formula & theory & remark & activation enthalpy at 298 K (one step) [kJ/mol] \\
\hline
gas-phase reaction TiCp2(OiPr)2 → TiCp2(OH)(OiPr) + propene & r²SCAN-D4//PBE0-D3(BJ) & not checked against measurements & 242.0 \\